{"formula": "gas-phase dissociative ionization e⁻ + tBu-dad → (CH3)2CNCHCHNC(CH3)3 + CH3⁺ + 2 e⁻", "case": "parent molecule: 1,4-di-tert-butyl-1,4-diazabutadiene", "xc": "r2SCAN-D4//ωB97X-D3(BJ)", "thermochemical threshold E_th(0 K) [eV]": 12.50}
{"formula": "the reaction BHN(C(CH3)(NCH(CH3)2))(CH(CH3)2)* → BN(C(CH3)(NCH(CH3)2))(CH(CH3)2)* + H* on Cu(111)", "xc": "harmonic transition-state theory on rev-vdW-DF2", "remark": "this method missed its lab check on barriers", "log10 of the forward rate constant in s⁻¹ at 200 °C": 10.8, "log10 of the forward rate constant in s⁻¹ at 300 °C": 11.2, "log10 of the forward rate constant in s⁻¹ at 400 °C": 11.6, "base-10 logarithm of the per-site reverse rate constant in s⁻¹ at 300 °C and unit coverages": 10.0}
{"formula": "α-silicon nitride", "sg": "P31c", "case": "aluminum substitutional on silicon, 6c Wyckoff site, 4 N neighbors, mean distance 1.73 Å", "xc": "DFT-HSE06", "remark": "not checked against measurements", "PL band width W(300 K) for electron capture by the 0 state [eV]": 0.67}
{"formula": "amorphous InGaZnO4 with 6.9 OH groups/nm²", "case": "Si atom (in Cl5Si2; bonded to 2 Cl and Si, and to O of the surface) of the adsorbed product of the step O-H* + Si2Cl6 → O-Si(SiCl3)Cl2* + HCl (SiCl3 = trichlorosilyl), adsorption density 0.86 nm⁻²", "xc": "r2SCAN ΔSCF on r2SCAN+rVV10 geometries", "remark": "not checked against measurements; one small patch, and a learned potential made the glass; the surface is metastable, as it has a lower form; the product may have lower forms", "Si 2p3/2 BE shift (reference: Si attached to Si and 3 Cl in Si2Cl6 vapor) [eV]": -1.77, "initial-state contribution to the Si 2p3/2 core-level shift relative to Si bonded to 3 Cl and Si in gas-phase Si2Cl6 [eV]": -0.91, "Si 2p3/2 final-state shift vs. Si with 3 Cl and one Si as nearest neighbors in Si2Cl6 vapor [eV]": -0.86}
{"formula": "fluorinated In2O3(111) (bixbyite), 3.4 bridging F per nm², after replacing each of 3.4 O per nm² with 2 F", "case": "reaction O(surface) + 2 HF(g) → 2 F(surface) + H2O(g), 1.78 nm² slab cell", "xc": "HSE06//r2SCAN+rVV10", "remark": "not checked against measurements; a rebuilt layer, which a real surface needn't reach", "avg. reaction energy, zero to current coverage [eV]": -1.15, "coverage-averaged reaction energy, 2.3 nm⁻² → this coverage [eV]": -1.05}
{"formula": "electron-induced dipolar dissociation of gaseous AlFCl2 into F⁻ and AlCl2⁺", "xc": "r2SCAN-D4//ωB97X-D3(BJ)", "remark": "not checked against measurements", "thermochemical threshold E_th(0 K) [eV]": 11.13}
{"formula": "tetragonal molybdenum disilicide", "sg": "I4/mmm", "case": "unsupported 0.68-nm-thick nanosheet with (110) faces, made, 3-layer slab at 300 K, current in the [1-10] direction", "xc": "PBEsol on rescaled r2SCAN geometries", "remark": "not checked against measurements", "ballistic conductance divided by width (G_b/W) [G₀/nm]": 5.70, "area-normalized ballistic conductance [×10¹⁵ S/m²]": 0.651, "ballistic conductance per unit area normalised by its bulk value": 5.35, "σ/σ_bulk (same constant τ)": 4.21}
{"formula": "monolayer Ga2S3 in the α-In2Se3 structure", "case": "at +2% biaxial strain, in a form with sixfold metals and the middle anion centred (AbCaB), on the polar form's lattice", "xc": "DFT-PBEsol", "remark": "not checked against measurements", "energy relative to the polar phase [meV per 5-atom cell]": 429.85}
{"formula": "loss of one H atom from adsorbed Si3H8 to the Co/Si-terminated CoSi(100) surface, leaving SiH3SiH2SiH2* and H*", "xc": "optB88-vdW//rev-vdW-DF2", "remark": "the same calculation in rev-vdW-DF2 missed its lab check; it probably has a faster way to split; no saddle was found on the path", "maximum energy along the proposed reaction path, relative to the gas-phase reactant [eV]": -2.94}
{"formula": "a free-standing (110) film of 8 cation layers cut from polar orthorhombic (Pca21) HfO2", "case": "polar axis c, with 3 × (O replaced by NH) on each face per 36 Å² cell", "xc": "r2SCAN on r2SCAN+rVV10 geometries", "remark": "not checked against measurements", "surface energy σ (mean of both faces, relative to the crystal and free NH3 and H2O at 0 K) [J/m2]": 3.26, "total energy referenced to the monoclinic (P21/c) bulk crystal and isolated NH3 and H2O at T = 0 K [meV per cation]": 989.4, "total energy of the corresponding bulk phase relative to the bulk m-phase (P21/c) [meV per cation]": 61.7, "reaction energy relative to the bare film per O replaced by NH, with NH3 consumed and H2O released (negative if favorable) [eV]": 1.090}
{"formula": "4H-SiC(0001), with one H on each top Si atom", "case": "surface Si atom (bonded to 3 C, and to Si of the adsorbate; 0.1 Å above the adsorbate-free surface's top heavy atom) beside the adsorbed product of the step Si-H* + SiMe3(NMe2) → Si-SiMe3* + HNMe2, coverage 1.02 per nm²", "xc": "r2SCAN+rVV10", "remark": "the product may have lower forms", "bond length d(Si-C) [Å]": 1.91, "d(Si–Si) to the adsorbate [Å]": 2.49}
{"formula": "non-crystalline Si2N2O", "case": "reaction Si-N + HF → Si-F + H-N of one molecule with one Si-N bond, attack on Si bonded to 3 O and 1 N, at one 1.73 Å bond chosen for a low-energy TS, the leaving N linking 3 Si with angles of 116° and 123° to that bond", "xc": "r2SCAN on r2SCAN+rVV10 geometries", "remark": "the same calculation in r2SCAN+rVV10 missed its lab check on reaction energies; a learned potential made the glass; the attacked bond doesn't fully break", "reaction energy ΔE referenced to the isolated molecule and the bare glass, negative if favorable [eV]": -0.32}
{"formula": "tetragonal pentamolybdenum trisilicide (110) surface", "sg": "I4/mcm", "case": "outer planes as cut: Mo2/Si/Mo2/Si2 at depths of 0.0/0.9/1.0/2.1 Å, axes: 9.7 × 9.7 × 4.9 Å", "xc": "r2SCAN+rVV10//rev-vdW-DF2", "remark": "not checked against measurements", "surface energy σ (at mid-range chemical potentials) [J/m2]": 3.56}
{"formula": "amorphous In-Ga-Zn oxide (In:Ga:Zn = 3:1:1)", "case": "In atom (neighbours O at 2.07, 2.17, 2.18, 2.19 and 2.40 Å; H at 1.91 Å; nearest metal Zn at 3.05 Å; 1.91 Å from the defect) at interstitial H (charge 0; as H on metal; nearest metals In at 1.9 Å, Ga at 2.0 Å, Zn at 2.4 Å, In at 3.5 Å and Zn at 3.6 Å)", "xc": "LAK on r2SCAN geometries", "remark": "a learned potential made the glass; the structure isn't a minimum in HSE06; the isotropic part lacks core polarization; this form is never the stable one in HSE06", "isotropic hyperfine parameter a for In-115 [MHz]": -244, "¹¹⁵In hyperfine coupling tensor principal component (smallest in magnitude) [MHz]": -208, "¹¹⁵In HFCC (intermediate-magnitude principal component) [MHz]": -259, "largest-magnitude eigenvalue of the In-115 hyperfine matrix [MHz]": -264}
{"formula": "B2* dissociation to 2 B* on Mo(321)", "xc": "optB88-vdW//rev-vdW-DF2", "remark": "the same calculation in rev-vdW-DF2 missed its lab check", "energy barrier for the surface reaction from the adsorbed initial state [eV]": 1.02}
{"formula": "clean Ru(0001)", "case": "tricarbonyl(2,3-dimethylbutadiene)ruthenium adsorbed on a full inhibitor layer of bis(dimethylamino)dimethylsilane (bound by SiMe2(NMe2)2 → SiC6H17N2* + ½ H2; 1.9 per nm²), in-plane cell area 1.57 nm²", "xc": "r2SCAN+rVV10", "d(O_mol···H_inh), shortest [Å]": 2.51, "elevation of the precursor's Ru above the highest non-hydrogen atom of the undisturbed layer [Å]": 1.5, "net charge of the adsorbed molecule by Bader charge analysis [e]": -0.03}